First-principles data

Mg2NbN3 (space group C2/c) by HSE06 => average volume per atom 12.2 Å³/atom
BeZnSiGeAs4 (space group C2), C2 configuration by LDA (remark: doubtful: it includes the strain energy of another functional's geometry) => relative energy vs. I-4 ordering -1.451 meV/atom
Nb3Ru4Ge4 (space group Immm) by SevenNet-l3i5 (machine-learned potential) (remark: doubtful: it relaxed to a cell whose proportions differ from the given one's by over 8%) => E_form -0.29 eV per atom
RaFe2Bi2 (space group I4/mmm) by PBEsol => net spin moment 0.98 μB per atom
AgAlGeSe4 (space group I-4) by HSEsol => average volume per atom 24.4 Å³/atom
Y3Ta2N5O2 (space group I4/mmm), same cell size and shape as La3Ta2N5O2 by PBEsol => me* 0.14 mₑ
CuBi2S4 (space group C2/m) by HSE06 => E_form -0.23 eV per atom
Ga2Al4P5As (space group P3m1), under biaxial strain of -3% in the (0001) plane by GFN1-xTB (tight binding) => elastic strain energy 19.14 meV/atom, average in-plane stress (tensile positive) -5.067 GPa